Calculated properties

Crystal  Space group  Case  Theory  Remark  Result
scheelite-type europium(III) vanadate  -  (001) face, 8.5 Å thick layer  DFT-PBEsol  -  workfunction 6.79 eV
Ca3InO  Pm-3m, #221  -  SevenNet-0 (machine-learned potential)  -  GH 30.18 GPa; Hill Young's modulus EH 75.75 GPa; single-crystal elastic constant C11 82.44 GPa; single-crystal elastic constant C12 36.04 GPa; single-crystal elastic constant C44 35.99 GPa; Poisson's ratio (Voigt–Reuss–Hill average) 0.255
V5Ni  Cmmm  -  DFT-PBEsol  -  bulk modulus B 206 GPa
NaGeSb  P63mc, #186  (10-10) face, 7.0 Å thick layer  DFT-PBEsol  -  theoretical band gap 0.36 eV
TiNbC  R-3m, #166  neutral niobium vacancy (VNb), supercell of 24 atoms  DFT-r2SCAN  -  average displacement of first-nearest-neighbor atoms away from the defect site 0.043 Å; greatest distance moved by any host atom 0.118 Å
ilmenite-type zinc metasilicate  -  (11-20) face, 7.1 Å thick layer  DFT-PBEsol  -  IP 7.11 eV
Ir4Cu  I4/m, #87  -  HSEsol  -  bulk modulus B 362 GPa
Y3AuZn2  P-3m1, #164  (11-20) face, 5.0 Å thick layer  DFT-HSE06  doubtful: it includes the strain energy of another functional's geometry  surface energy per unit area 1.13 J/m^2
Ba2TiMnSe6  P-3m1, #164  (10-10) face, 12.0 Å thick layer  DFT-r2SCAN  not the ground state; doubtful: it includes the strain energy of another functional's geometry  surface energy per unit area 0.25 J/m^2
spinel ZnGa2O4  Fd-3m  Hf substituting for Ga, 1 in 8  DFT-r2SCAN  -  lattice parameter along the a axis 8.459 Å; average nearest-neighbor distance at the 6-coordinate dopant site 2.085 Å; relative change in volume per atom 4.783 %
Cd4ZnSSe4  R3m, #160  (11-20) face, 8.4 Å thick layer  HISS  -  IP 6.66 eV
ZnSb2Te  R3m  Br substituting for Te, 1 in 7  r²SCAN+D4  -  substitutional energy -0.27 eV
Cd2OSe  Pnma  (100) surface, 9.0 Å film  DFT-r2SCAN  -  average nearest-neighbor distance ⟨dNN⟩ 2.277 Å; height difference between the highest and lowest nuclei in the film 7.060 Å; shortest interatomic contact 2.072 Å
Ca2Pd4InSn  P-3m1, #164  (10-10) face, 3.9 Å thick layer  r²SCAN+SOC  -  surface energy per unit area 1.23 J/m^2
Pd5Au2Cu  I4/mmm, #139  neutral palladium-on-gold antisite defect (PdAu), supercell of 32 atoms  DFT-r2SCAN  -  near-Fermi-level density of states (DOS, window half-width ≈ 0.4 eV) 1.057 states/eV per atom
Rh8Al  I4/mmm, #139  (110) face, 22.7 Å thick layer  vdW-DF2  -  near-Fermi-level density of states (DOS, window half-width ≈ 0.2 eV) 1.506 states/eV per atom
SnGe9Si2  Cm, #8  neutral tin-on-silicon antisite defect (SnSi) (site 2 of 2), supercell of 36 atoms  r²SCAN0  -  theoretical widest DOS gap near the Fermi level EF 1.095 eV; theoretical highest occupied to lowest unoccupied eigenvalue gap 1.095 eV
PdNi5  P-3m1, #164  -  DFT-r2SCAN  -  near-Fermi-level density of states (DOS, window half-width ≈ 0.2 eV) 1.252 states/eV per atom; spin polarization ratio near the Fermi energy -75.42 %; largest atomic spin magnetic moment 0.850 μB
ordered Zr0.25Ti0.75Ni2  Immm, #71  -  DFT-PBEsol  -  atomic volume 12.5 A^3/atom
Pt3In8Ga  Pm-3m, #221  (111) face, 7.4 Å thick layer  DFT-r2SCAN  -  surface energy per unit area 0.74 J/m^2
PdAu8  I4/mmm, #139  -  SOGGA  doubtful: it includes the strain energy of another functional's geometry  heat of formation -0.02 eV per atom
YSc4N5  R-3m  O substituting for N (site 1 of 3), 1 in 15  DFT (LDA)  doubtful: it includes the strain energy of another functional's geometry  substitutional energy -3.25 eV
Mg4AlNbO8  F-43m  neutral Mg vacancy, 56-atom cell  RS-DDH  -  theoretical widest DOS gap near the Fermi level EF 4.018 eV; theoretical highest occupied to lowest unoccupied eigenvalue gap 1.544 eV; net spin magnetisation per cell 2 μB; largest atomic spin magnetic moment 0.542 μB
Nb8N  P42/mnm, #136  sulfur on the nitrogen site (SN), substitution level 1/4  HISS  -  near-Fermi-level density of states (DOS, window half-width ≈ 0.4 eV) 0.626 states/eV per atom